DFT results

At the r2SCAN+rVV10 level, 2L MoS2 (R-type, AbA BcB → AbA CaC sliding) (under a vertical pressure of 4 GPa, sites lettered from the bottom, anions in capitals) (remark: not checked against measurements) shows a formation energy of a shear domain wall within the FK model of 1.433 eV/nm, an energy per unit length of a tensile strain soliton (FK model) of 2.339 eV/nm and a width of a tensile domain wall in the Frenkel–Kontorova model of 4.28 nm. According to rev-vdW-DF2, parallel-stacked bilayer BN sliding from the Ab Bc to the Ab Ca configuration (under a vertical pressure of 8 GPa, sites lettered from the bottom, anions in capitals) (remark: not checked against measurements; sensitive to the choice of valence shells) has a formation energy of a shear domain wall within the FK model of 1.253 eV/nm, an energy per unit length of a tensile strain soliton (FK model) of 2.007 eV/nm and a width of a tensile domain wall in the Frenkel–Kontorova model of 6.22 nm. According to LDA, bilayer PtS2 in antiparallel alignment as it slides from the AbC AcB to the AbC BaC configuration (at +2% biaxial strain, sites lettered from the bottom, anions in capitals) (remark: not checked against measurements) has a formation energy of a shear domain wall within the FK model of 1.062 eV/nm, an energy per unit length of a tensile strain soliton (FK model) of 1.702 eV/nm and a width of a tensile domain wall in the Frenkel–Kontorova model of 4.52 nm. According to optB86b-vdW, a bilayer of α-In2Se3-type Ga2Se3 (fourfold side down) on α-In2Se3-type Ga2Se3 (fourfold side up) sliding from AcBbA BcCaB to AcBbA CaAbC stacking (sites lettered from the bottom, anions in capitals) (remark: not checked against measurements; sensitive to the choice of valence shells) has a formation energy of a shear domain wall within the FK model of 0.613 eV/nm, an energy per unit length of a tensile strain soliton (FK model) of 1.155 eV/nm and a width of a tensile domain wall in the Frenkel–Kontorova model of 7.11 nm. At the rev-vdW-DF2 level, bilayer SnS2 in antiparallel alignment as it slides from the AbC AcB to the AbC BaC configuration (under a vertical pressure of 2 GPa, sites lettered from the bottom, anions in capitals) (remark: not checked against measurements; sensitive to the choice of valence shells) shows a formation energy of a shear domain wall within the FK model of 1.071 eV/nm, an energy per unit length of a tensile strain soliton (FK model) of 1.734 eV/nm and a width of a tensile domain wall in the Frenkel–Kontorova model of 3.88 nm. At the rev-vdW-DF2 level, a parallel InSe bilayer along the AbbA BccB → AbbA CaaC sliding path (at +1% biaxial strain, sites lettered from the bottom, anions in capitals) (remark: not checked against measurements; sensitive to the choice of valence shells) shows a formation energy of a shear domain wall within the FK model of 0.645 eV/nm, an energy per unit length of a tensile strain soliton (FK model) of 1.052 eV/nm and a width of a tensile domain wall in the Frenkel–Kontorova model of 5.34 nm. According to rev-vdW-DF2, 2L WS2 (R-type, AbA BcB → AbA CaC sliding) (at -1% biaxial strain, sites lettered from the bottom, anions in capitals) (remark: not checked against measurements; sensitive to the choice of valence shells) has a formation energy of a shear domain wall within the FK model of 1.011 eV/nm, an energy per unit length of a tensile strain soliton (FK model) of 1.603 eV/nm and a width of a tensile domain wall in the Frenkel–Kontorova model of 6.93 nm. At the optB86b-vdW level, 2L WSe2 (R-type, AbA BcB → AbA CaC sliding) (at -2% biaxial strain, sites lettered from the bottom, anions in capitals) (remark: not checked against measurements; sensitive to the choice of valence shells) shows a formation energy of a shear domain wall within the FK model of 0.966 eV/nm, an energy per unit length of a tensile strain soliton (FK model) of 1.506 eV/nm and a width of a tensile domain wall in the Frenkel–Kontorova model of 7.09 nm. According to r2SCAN+rVV10, an antiparallel bilayer of HfS2 sliding from AbC AcB to AbC BaC stacking (under a vertical pressure of 2 GPa, sites lettered from the bottom, anions in capitals) (remark: not checked against measurements) has a formation energy of a shear domain wall within the FK model of 0.950 eV/nm, an energy per unit length of a tensile strain soliton (FK model) of 1.481 eV/nm and a width of a tensile domain wall in the Frenkel–Kontorova model of 5.57 nm. According to rev-vdW-DF2, bilayer ZrSe2 in antiparallel alignment as it slides from the AbC AcB to the AbC BaC configuration (at +4% biaxial strain, sites lettered from the bottom, anions in capitals) (remark: not checked against measurements; sensitive to the choice of valence shells) has a formation energy of a shear domain wall within the FK model of 0.596 eV/nm, an energy per unit length of a tensile strain soliton (FK model) of 0.891 eV/nm and a width of a tensile domain wall in the Frenkel–Kontorova model of 6.24 nm. At the LDA level, a bilayer of WSSe (Se-W-S from the bottom) on WSSe (S-W-Se from the bottom) sliding from AbA BcB to AbA CaC stacking (sites lettered from the bottom, anions in capitals) (remark: not checked against measurements) shows a formation energy of a shear domain wall within the FK model of 1.020 eV/nm, an energy per unit length of a tensile strain soliton (FK model) of 1.600 eV/nm and a width of a tensile domain wall in the Frenkel–Kontorova model of 6.51 nm. According to r2SCAN+rVV10, an antiparallel bilayer of HfSe2 sliding from AbC AcB to AbC BaC stacking (at +2% biaxial strain, sites lettered from the bottom, anions in capitals) (remark: not checked against measurements) has a formation energy of a shear domain wall within the FK model of 0.659 eV/nm, an energy per unit length of a tensile strain soliton (FK model) of 1.009 eV/nm and a width of a tensile domain wall in the Frenkel–Kontorova model of 7.05 nm.